First-principles data

Q: What does DFT-HSE06 give for orthorhombic Cu$_2$SiTe$_2$Se [Cmc2$_1$, #36]?
A: The computed direct band gap is 1.20 eV.

Task: estimate the r2SCAN, by a search for non-collinear orders result for MnAuHg [I4mm].
Answer: M$_{tot}$ (noncollinear) 4.48 μB per formula unit